{"formula": "intermetallic CaZnIn", "sg": "Pnma, orthorhombic", "case": "neutral In vacancy (V(In)), 24-atom supercell, elemental reference states", "xc": "MS-B86bl", "remark": "doubtful: it includes the strain energy of another functional's geometry", "formation enthalpy [eV]": 1.55}
{"formula": "Sr2PtNiO6 (strontium platinum nickel oxide)", "sg": "R-3, rhombohedral", "case": "(11-20) facet, 11.1 Å thin film", "xc": "HSEsol", "calculated bandgap [eV]": 0.76}